CdZn3S4 [Pm] | DFT (PBEsol) | lattice constant a 6.345 angstrom | cell parameter along the b axis 3.852 angstrom | length of lattice vector c 6.723 angstrom | mass per unit volume 4.414 g/cm3 | mean nearest-neighbour distance 2.340 angstrom | β angle of the conventional unit cell 90.11 °
Li2TaVO6 [R3] | DFT (PBE) | lattice constant a 5.105 angstrom | length of lattice vector c 13.70 angstrom | mass per unit volume 5.506 g/cm3 | mean nearest-neighbour distance 1.865 angstrom | shortest Ta nearest-neighbour distance 1.880 angstrom | longest center-to-vertex distance in the Ta coordination polyhedron 1.880 angstrom
InGa2AlO6 [R3] | DFT (PBE) | lattice constant a 5.132 angstrom | length of lattice vector c 13.82 angstrom | mass per unit volume 5.961 g/cm3 | mean nearest-neighbour distance 1.956 angstrom | shortest Al nearest-neighbour distance 1.933 angstrom | longest center-to-vertex distance in the Al coordination polyhedron 1.963 angstrom
ordered ZnSe0.5S0.5 [P6_3mc] | DFT (PBEsol) | lattice constant a 3.884 angstrom | length of lattice vector c 12.73 angstrom | mass per unit volume 4.826 g/cm3 | mean nearest-neighbour distance 2.352 angstrom
InGa2AlP4 [Pm] | DFT (PBE) | lattice constant a 6.880 angstrom | cell parameter along the b axis 3.970 angstrom | length of lattice vector c 6.890 angstrom | mass per unit volume 3.791 g/cm3 | mean nearest-neighbour distance 2.404 angstrom | β angle of the conventional unit cell 109.4 °
ordered GeS0.5Te0.5 [Cm], -4.5% strain applied along the [010] axis | DFT (PBEsol) | lattice constant a 7.202 angstrom | cell parameter along the b axis 3.802 angstrom | length of lattice vector c 6.882 angstrom | mass per unit volume 5.636 g/cm3 | mean nearest-neighbour distance 2.587 angstrom | shortest Ge nearest-neighbour distance 2.516 angstrom
ordered CdS0.75Se0.25 [Cm] | DFT (PBE) | lattice constant a 15.67 angstrom | cell parameter along the b axis 4.247 angstrom | length of lattice vector c 7.354 angstrom | mass per unit volume 4.803 g/cm3 | mean nearest-neighbour distance 2.584 angstrom | β angle of the conventional unit cell 118.0 °
TaRuCo2 [P4/mmm] | DFT (PBEsol) | lattice constant a 3.698 angstrom | length of lattice vector c 3.663 angstrom | mass per unit volume 13.26 g/cm3 | mean nearest-neighbour distance 2.603 angstrom
Ag2Cu3NiSn2 [Pm], biaxial ε∥ = +1.5%, (100) plane | DFT (PBE) | lattice constant a 4.766 angstrom | cell parameter along the b axis 4.533 angstrom | length of lattice vector c 5.970 angstrom | mass per unit volume 9.044 g/cm3 | mean nearest-neighbour distance 2.688 angstrom | shortest Sn nearest-neighbour distance 2.650 angstrom
ordered GaSb0.5As0.5 [Pmm2], biaxial ε∥ = +2%, (001) plane | DFT (PBE) | lattice constant a 4.322 angstrom | cell parameter along the b axis 13.01 angstrom | length of lattice vector c 5.852 angstrom | mass per unit volume 5.090 g/cm3 | mean nearest-neighbour distance 2.568 angstrom | shortest Ga nearest-neighbour distance 2.514 angstrom
Co3NiSi8 [C2/m], +3% biaxial strain in the (100) plane | DFT (PBEsol) | lattice constant a 12.27 angstrom | cell parameter along the b axis 3.877 angstrom | length of lattice vector c 6.714 angstrom | mass per unit volume 4.869 g/cm3 | mean nearest-neighbour distance 2.300 angstrom | shortest Co nearest-neighbour distance 2.281 angstrom
stannite copper cadmium germanium selenide, biaxial ε∥ = +1.5%, (110) plane | r2SCAN meta-GGA | lattice constant a 5.786 angstrom | length of lattice vector c 11.25 angstrom | mass per unit volume 5.539 g/cm3 | mean nearest-neighbour distance 2.451 angstrom | shortest Se nearest-neighbour distance 2.415 angstrom | longest center-to-vertex distance in the Se coordination polyhedron 2.686 angstrom [experiment: unstrained Cu2CdGeSe4 (stannite, I-42m): density = 5.707 g/cm³ (300 K, X-ray); unstrained Cu2CdGeSe4 (α, stannite type, I-42m): a = 5.748, c = 11.053 Å]
BaMn3O7 [Pmmn] | PBE+U | lattice constant a 5.365 angstrom | cell parameter along the b axis 10.66 angstrom | length of lattice vector c 5.881 angstrom
Pb2ZrTiO6 [P4mm], +2.4% biaxial strain in the (001) plane | DFT (PBEsol) | lattice constant a 4.085 angstrom | length of lattice vector c 8.174 angstrom | mass per unit volume 7.908 g/cm3 | mean nearest-neighbour distance 2.083 angstrom | shortest Ti nearest-neighbour distance 1.777 angstrom | longest center-to-vertex distance in the Ti coordination polyhedron 1.777 angstrom
Ag5CuSn2 [Pmm2], -3% biaxial strain in the (010) plane | DFT (PBE) | lattice constant a 4.672 angstrom | cell parameter along the b axis 6.230 angstrom | length of lattice vector c 5.058 angstrom | mass per unit volume 9.477 g/cm3 | mean nearest-neighbour distance 2.892 angstrom | shortest Cu nearest-neighbour distance 2.855 angstrom
tellurium(II) bromide [P4_2/mnm], P = 4 GPa | r2SCAN+D3(BJ) | lattice constant a 7.455 angstrom | length of lattice vector c 3.633 angstrom | mass per unit volume 4.727 g/cm3 | mean nearest-neighbour distance 2.756 angstrom | shortest Te nearest-neighbour distance 2.756 angstrom | longest center-to-vertex distance in the Te coordination polyhedron 2.756 angstrom [experiment: TeBr2 (phase not stated) at ambient pressure: density = 5.24 g/cm³]
In3GaTeSe3 [P3m1], -3.6% uniaxial strain along [1-100] | PBE+D3(BJ) | lattice constant a 3.947 angstrom | length of lattice vector c 16.75 angstrom | mass per unit volume 5.593 g/cm3 | mean nearest-neighbour distance 2.628 angstrom | shortest In nearest-neighbour distance 2.618 angstrom | longest center-to-vertex distance in the In coordination polyhedron 2.799 angstrom
Dy5Co2In4 [Pbam] | DFT (PBE) | lattice constant a 7.918 angstrom | cell parameter along the b axis 17.96 angstrom | length of lattice vector c 3.604 angstrom
Gd3Ag4Ge [I4/mcm] | PBE+U | lattice constant a 8.039 angstrom | length of lattice vector c 11.79 angstrom
FeSbAs [Pmn21] | DFT (PBE) | lattice constant a 3.046 angstrom | cell parameter along the b axis 5.561 angstrom | length of lattice vector c 6.266 angstrom | mass per unit volume 7.899 g/cm3 | mean nearest-neighbour distance 2.437 angstrom | shortest Fe nearest-neighbour distance 2.381 angstrom
Si5C3Ge2 [R3m] | DFT (PBEsol) | lattice constant a 3.241 angstrom | length of lattice vector c 44.51 angstrom | mass per unit volume 3.958 g/cm3 | mean nearest-neighbour distance 1.990 angstrom | shortest Ge nearest-neighbour distance 2.303 angstrom | longest center-to-vertex distance in the Ge coordination polyhedron 2.403 angstrom
ordered Hf0.5Ti0.5S2 [P2/m], P = 1 GPa | PBE+D3(BJ) | lattice constant a 5.550 angstrom | cell parameter along the b axis 3.476 angstrom | length of lattice vector c 6.011 angstrom | mass per unit volume 5.077 g/cm3 | mean nearest-neighbour distance 2.443 angstrom | shortest Ti nearest-neighbour distance 2.427 angstrom
WNb6 [Fmmm] | DFT (PBEsol) | lattice constant a 3.245 angstrom | cell parameter along the b axis 4.541 angstrom | length of lattice vector c 32.55 angstrom | mass per unit volume 10.26 g/cm3 | mean nearest-neighbour distance 2.780 angstrom | shortest W nearest-neighbour distance 2.765 angstrom
C14 TiZn2, biaxial ε∥ = -3%, (0001) plane | DFT (PBEsol) | lattice constant a 4.832 angstrom | length of lattice vector c 8.178 angstrom | mass per unit volume 7.174 g/cm3 | mean nearest-neighbour distance 2.540 angstrom | shortest Ti nearest-neighbour distance 2.841 angstrom | longest center-to-vertex distance in the Ti coordination polyhedron 3.017 angstrom [experiment: unstrained TiZn2 (MgZn2 type (C14), P63/mmc): a = 5.064, c = 8.21 Å (X-ray diffraction)]